Calculations on a single Ti adatom on W(110) under 1.5% of biaxial tension with r2SCAN+rVV10 yield a shortest distance to an W atom at the most stable adsorption site of 2.56 Å, an adatom z coordinate at its ground-state site, with the clean surface's topmost atom at z = 0 of 1.97 Å, a q_Bader at the most stable adsorption site of 0.83 e and an adatom spin moment magnitude (Hirshfeld) at the preferred adsorption site of 1.21 μ_B.